Calculated properties

[DD-PBE0 on HSE06 geometries] α-quartz silica, oxygen-site sulfur (S_O), charge +1, spin 1/2, about C1 symmetry, nucleus: S with 2 Si at 2.17 to 2.18 Å, part of the defect and with the most spin: ³³S nuclear quadrupole coupling constant = -35.6 MHz, Voronoi spin population of the atom = 0.869 electrons